Task: estimate the mBJ result for CdHgZn$_3$Se$_5$ (space group Imm2) (+3% biaxial strain in the (001) plane).
Answer: m$_e$* 0.17 mₑ